Computed values

Within PET-MAD-S 1.6 (machine-learned potential), As substituting for Si in Pt2Si [I4/mmm] (1 in 8) (remark: doubtful) is found to have a substitution energy of 2.0 eV.

The point defect Al_Si (site 2 of 3) in PbSiC₂ [P3m1] (sublattice concentration 1/9) was studied in SCAN (remark: doubtful: it includes the strain energy of another functional's geometry), where its substitution energy equals -0.2 eV.

As substituting for Te in Sb2Se2Te [R3m] (1 in 7) was studied in PET-MAD-S 1.6 (machine-learned potential) (remark: doubtful: it includes the strain energy of another functional's geometry), where its substitution energy equals 0.4 eV.

The point defect In_Sn (8-fold site) in Ba₅Sn₃ [Fmmm] (sublattice concentration 1/12) was studied in DFT (PBEsol), where its substitution energy equals 1.0 eV.

Within PET-OMAD-S (machine-learned potential), the point defect Ge_Zr in rutile-type zirconia (sublattice concentration 1/8) is found to have a substitution energy of 5.8 eV.

Within DFT (PBEsol), Se substituting for S in NiSbS [P213] (1 in 8) is found to have a substitution energy of 0.2 eV.

Within PET-OMat-S (machine-learned potential), the point defect Zr_Nb in HfNbW₂C₃ [R3m] (sublattice concentration 1/4) is found to have a substitution energy of -0.2 eV.

The point defect B_Si (next to 4 Si) in ordered Si₀.₅Ge₀.₅ [P6̄m2] (sublattice concentration 1/16) was studied in DFT (PBE), where its substitution energy equals 0.8 eV.

Al substituting for Ge (site 3 of 3) in Ge3Si5 [P3m1] (1 in 12) was studied in DFT (PBE), where its substitution energy equals 0.5 eV.

Within DFT (LDA), the point defect Cl_O (site 3 of 10) in YScSiO₅ [C2] (sublattice concentration 1/20) (remark: doubtful: it includes the strain energy of another functional's geometry) is found to have a substitution energy of 5.9 eV.

The point defect Se_As (site 3 of 5) in ordered In₀.₈Ga₀.₂As [R3m] (sublattice concentration 1/20) was studied in revTPSS (remark: doubtful: it includes the strain energy of another functional's geometry), where its substitution energy equals -0.1 eV.

The point defect Bi_Te in AgAlTe₂ (silver aluminum telluride) [R3̄m] (sublattice concentration 1/14) was studied in DFT (r2SCAN) (remark: doubtful: it includes the strain energy of another functional's geometry), where its substitution energy equals 1.5 eV.

Within DFT (PBEsol), Pb substituting for In in InN [F-43m] (1 in 16) (remark: doubtful) is found to have a substitution energy of 1.5 eV.

The point defect As_Se (site 3 of 6) in HfSn₃S₂Se₆ [P3m1] (sublattice concentration 1/18) was studied in PET-OMat-S+D3(BJ) (machine-learned potential), where its substitution energy equals 2.2 eV.

The point defect Zn_In (site 2 of 3) in In₃GaP₃As [Cm] (sublattice concentration 1/12) was studied in PBE+D3(BJ) (remark: doubtful: it includes the strain energy of another functional's geometry), where its substitution energy equals 0.6 eV.

Within DFT (r2SCAN), the point defect S_N (site 3 of 3) in Zr₆CN₃ [R3] (sublattice concentration 1/9) is found to have a substitution energy of 0.8 eV.